rutile SnO2, Zn at the Sn position, charge +1, spin 3/2, about Cs symmetry, nucleus: Sn with 6 O at 2.06 to 2.09 Å, 4.24 Å from the atom with the most spin, mean of 2 alike / r2SCAN on HSE06 geometries (remark: a lower, rearranged state exists; the isotropic part lacks core polarization) / isotropic component of the tin-119 hyperfine tensor 13.5 MHz / anisotropic ¹¹⁹Sn hyperfine coupling constant b (A∥ = a + 2b) -0.44 MHz